Simulation summary

| formula | symmetry | case | method | remark | calculated band-gap energy [eV] |
|---|---|---|---|---|---|
| In5Al3P4Sb4 | R3m | -0.8% biaxial strain in the (0001) plane | HSEsol | - | 0.2 |
| BaRhSO6 | P312, no. 149 | strained +1.5% in shear between [0001] and [11-20] | HSE06 | doubtful: the cells may differ in a second way, such as a distortion that only some of them made, so their differences needn't come from the stated change | 1.5 |